Within DFT-LDA, Bi substituting for Si (site 1 of 3) in VNi2Si3 (P-4m2) (8.33% Bi) is found to have an average DOS within approximately ±0.4 eV of the Fermi level of 0.702 states/eV per atom.

A Zr-for-Ca substitution in tetragonal Ca2PtZn3Ga4 (P-4m2) (1 in every 8 substituted) was studied in GGA-PBEsol, where its average DOS within approximately ±0.4 eV of the Fermi level equals 0.407 states/eV per atom.

monoclinic PdIn (C2/m) was studied in SG4, where its average DOS within approximately ±0.4 eV of the Fermi level equals 0.374 states/eV per atom.

A neutral Y-on-Al antisite defect (11-fold site) in tetragonal YRhAl5 (P4/mmm) (56-site supercell) was studied in HSE (remark: doubtful), where its average DOS within approximately ±0.4 eV of the Fermi level equals 0.220 states/eV per atom.

Within GGA-PBEsol, a neutral Te monovacancy (site 1 of 2) in trigonal Rh2Te (P31m) (27-site supercell) is found to have an average DOS within approximately ±0.4 eV of the Fermi level of 1.015 states/eV per atom.

A B-for-C substitution (site 2 of 3) in rhombohedral Ta4TiC5 (R-3m) (1 in every 20 substituted) was studied in r²SCAN, where its average DOS within approximately ±0.4 eV of the Fermi level equals 0.295 states/eV per atom.

Within HSE, a Ni-for-Rh substitution (site 2 of 2) in tetragonal Rh3In (I4/mmm) (Ni doping level: 6.67%) is found to have an average DOS within approximately ±0.4 eV of the Fermi level of 0.583 states/eV per atom.

Within rSCAN, an In-for-Fe substitution in B2 FeSi (1 in every 16 substituted) is found to have an average DOS within approximately ±0.4 eV of the Fermi level of 0.641 states/eV per atom.

An Ag-for-Pd substitution (11-fold site) in hexagonal Pd2Ge (P-62m) (Ag doping level: 8.33%) was studied in GGA-PBEsol, where its average DOS within approximately ±0.4 eV of the Fermi level equals 0.194 states/eV per atom.

Within HSE, the neutral H interstitial in orthorhombic TiNbMo6 (Amm2) (32-site supercell) is found to have an average DOS within approximately ±0.4 eV of the Fermi level of 0.486 states/eV per atom.

tetragonal Ca2Zn3Ga4Al (P-4m2) was studied in r2SCAN+SOC, where its average DOS within approximately ±0.4 eV of the Fermi level equals 0.272 states/eV per atom.

monoclinic Y5Se5S2 (C2/m) was studied in r²SCAN, where its average DOS within approximately ±0.4 eV of the Fermi level equals 0.185 states/eV per atom.

Within rMS-RPBEl, tetragonal LaCo2SiP (I4mm) is found to have an average DOS within approximately ±0.4 eV of the Fermi level of 0.590 states/eV per atom, a spin polarisation of the electronic states near the Fermi level of 22.95 % and a maximum spin magnetic moment on a single atom of 0.672 Bohr magnetons.

orthorhombic ordered Sr0.25Ca0.75Au2Al (Imm2) was studied in DFT-LDA, where its average DOS within approximately ±0.4 eV of the Fermi level equals 0.415 states/eV per atom.

orthorhombic ordered Sr2Al2.5Ga0.5 (Amm2) was studied in SG4, where its average DOS within approximately ±0.4 eV of the Fermi level equals 0.692 states/eV per atom.

Within HSE, a Sn-for-Ge substitution in orthorhombic Si7C5Ge2 (Imm2) (1 in every 4 substituted) is found to have an average DOS within approximately ±0.4 eV of the Fermi level of 0.100 states/eV per atom.